Calculated properties

AgSn5Sb4(100) slab (#139), 6.0 Å thick film by PET-MAD-S 1.6 (machine-learned potential) → γ_surf 0.2 J m-2